DFT results

compound & system & method & remark & ¹⁷O isotropic hyperfine coupling constant [MHz] & electron–nuclear dipolar coupling constant T for ¹⁷O (A∥ = A_iso + 2T) [MHz] & quadrupolar coupling constant χ of oxygen-17 [MHz] & site spin magnetisation (Voronoi-cell integration) [electrons] \\
\hline
monoclinic HfO₂ & In(Hf)-Liᵢ associate, charge -1, spin 1/2, about C1 symmetry, nucleus: O with 4 Hf at 2.12 to 2.28 Å, 2.14 Å from the atom with the most spin & PBEsol on HSE06 geometries & this charge is never the stable one & 1.08 & -5.83 & -0.45 & 0.074 \\